DFT results

According to DFT (PBEsol), Hf2Nb2CrN5 in R3m (-1.5% (0001) biaxial strain) has a near-Fermi-level density of states (DOS, window half-width ≈ 0.2 eV) of 0.319 states/eV per atom, a largest atomic spin magnetic moment of 2.122 μB, a strain energy of 7.447 meV/atom and an average in-plane normal stress (+ tensile, − compressive) of -7.713 GPa.